- trigonal Ge3Sn8C (P3m1, #156), +1.5% (0001) biaxial strain: r2SCAN meta-GGA lattice strain perpendicular to the (0001) planes -0.721 %
- HfNiGa (P-62m), -3% biaxial strain in the (0001) plane: r2SCAN meta-GGA lattice strain perpendicular to the (0001) planes 5.488 %
- Mg3IrO6 (R-3), +1% biaxial strain in the (0001) plane: r2SCAN meta-GGA lattice strain perpendicular to the (0001) planes -1.028 %
- BaRh3Zn2 (P6/mmm), -2.4% biaxial strain in the (0001) plane: r2SCAN meta-GGA lattice strain perpendicular to the (0001) planes 1.857 %